- V3Rh2 in I4/mmm, (110) surface, 8.3 Å film: PET-MAD-S 1.6 (machine-learned potential) surface energy γ 2.53 J/m2
- FrGaSSe in P-1, (100) surface, 11.1 Å film: DFT-HSE06 surface energy γ 0.32 J/m2
- TiCoAl<sub>4</sub>(0 1 0) slab in Amm2, No. 38, film thickness 3.9 Å: DFT-PBEsol surface energy γ 1.62 J/m2
- RuNiGeSi in P21, (100) surface, 9.3 Å film: PET-OMat-S (machine-learned potential) surface energy γ 1.76 J/m2
- Ga<sub>6</sub>Sn(1 0 1) slab in P4/nbm, No. 125, film thickness 9.4 Å: DFT-HSE06 (remark: doubtful: it includes the strain energy of another functional's geometry) surface energy γ 0.50 J/m2
- RbNa<sub>2</sub>SbO<sub>4</sub>(1 0 0) slab in I-42m, No. 121, film thickness 14.9 Å: DFT-HSE06 surface energy γ 0.49 J/m2
- Pb<sub>2</sub>SnSSe<sub>2</sub>(1 0 0) slab in Imm2, No. 44, film thickness 8.4 Å: SCAN (remark: doubtful: it includes the strain energy of another functional's geometry) surface energy γ 0.26 J/m2
- YPdNiIn(1 1 0) slab in F-43m, No. 216, film thickness 9.3 Å: r²SCAN+rVV10 surface energy γ 1.30 J/m2